Task: estimate the r²SCAN result for KB4CN3 [#194].
Answer: bulk modulus 94 GPa

Q: What does r²SCAN+rVV10 give for the point defect V_{S}^{0} in 2H-WS2?
A: The change of the net moment by a vacancy is 0.00 μB.